orthorhombic Cd₄SSeTe₂ (Amm2)
functional: DFT-HSE06
volume: 31.1 Å³ per atom

Rh2O3(II)-type indium(III) oxide, -3% (010) biaxial strain
functional: DFT-r2SCAN
energy relative to the unstrained cell: 22.27 meV/atom
mean in-plane stress, positive in tension: -9.998 GPa